Simulation summary

Crystal & Method & Remark & BDE at 0 K [eV] \\
\hline
gas-phase dissociation GaEtCl → GaCl + C2H5 & CCSD(T)//ωB97X-D3(BJ) & not checked against measurements & 0.67 \\
reaction CH₂I₂(g) → CHI₂(g) + H(g) & r2SCAN-D4//ωB97X-D3(BJ) & not checked against measurements & 3.85 \\